Simulation summary

Within r2SCAN, Y2AuZn4Ga3 [P-4m2] is found to have a shortest Zn–Ga bond length of 2.38 angstrom, a shortest Au–Zn bond length of 2.55 angstrom and a shortest Y–Ga bond length of 3.15 angstrom.
RbMgVCl6 [C2] was studied in r²SCAN+U+rVV10, where its shortest V–Cl bond length equals 2.38 angstrom, its shortest Mg–Cl bond length equals 2.48 angstrom and its shortest Rb–Cl bond length equals 3.23 angstrom.
V5RhPd4 [P4/mmm] was studied in r2SCAN, where its shortest V–Rh bond length equals 2.64 angstrom, its smallest palladium–palladium separation d_min equals 2.71 angstrom and its smallest vanadium–vanadium separation d_min equals 2.71 angstrom.
Within r2SCAN, Sr2Mg4GaSn3 [P-4m2] is found to have a shortest Mg–Sn bond length of 2.79 angstrom, a shortest Mg–Ga bond length of 2.84 angstrom and a shortest Sr–Mg bond length of 3.60 angstrom.
Within r²SCAN+rVV10, CsAcS2 [R-3m] is found to have a shortest Ac–S bond length of 3.01 angstrom and a shortest Cs–S bond length of 3.56 angstrom.
Within r2SCAN, Ti10Al3Sb3 [P-62m] is found to have a smallest titanium–titanium separation d_min of 2.55 angstrom, a shortest Ti–Al bond length of 2.69 angstrom and a shortest Ti–Sb bond length of 2.74 angstrom.
Within r2SCAN, Zr2NiRh [P21/m] is found to have a shortest Zr–Ni bond length of 2.69 angstrom and a shortest Zr–Rh bond length of 2.71 angstrom.
Within r2SCAN, La2YPt9 [R-3m] is found to have a smallest platinum–platinum separation d_min of 2.69 angstrom, a shortest La–Pt bond length of 3.09 angstrom and a shortest Y–Pt bond length of 3.12 angstrom.